Compound & Symmetry & Functional & Remark & Formation enthalpy [eV/atom] \\
\hline
HgCdSSe & R3m, no. 160 & PBEsol & - & -0.4 \\
La₇CaSr₆ & Pm, no. 6 & PBEsol & - & 0.1 \\
B12GeC2 & Cm & MACE-MPA-0 (machine-learned potential) & - & 0.0 \\
Sb₄SeS₃I₄ & Pm, no. 6 & LDA & doubtful: it includes the strain energy of another functional's geometry & -0.7 \\